Simulation summary

monoclinic Cd₅ZnSe₅Te in Cm by GGA-PBEsol → mean electron mass 0.05 electron masses
tetragonal lanthanum vanadate in I4₁/amd, ε_biax = +3% in the (100) plane by GGA-PBEsol → mean electron mass 1.22 electron masses